unfunctionalized MgO(100), ordered monolayer of the thiol C12H26S (R-SH → RS* + H*, R = dodecyl, H* on a surface anion), areal density 4.55 nm⁻², 2-molecule supercell; rev-vdW-DF2 (remark: this kind of calculation missed its lab check; such tilts were far too large; protons moved, so the layer isn't quite the equation's product); tail tilt ⟨θ⟩ from the surface normal 39.5 °
bare monoclinic ZrO2(001), ordered monolayer of the carboxylic acid C5H10O2 (R-COOH → RCOO* + H*, R = butyl, H* on a surface anion), 2.48 molecules per nm², 2 per cell; rev-vdW-DF2 (remark: this kind of calculation missed its lab check; such tilts were far too large; includes a rearrangement of the surface); tail tilt ⟨θ⟩ from the surface normal 63.5 °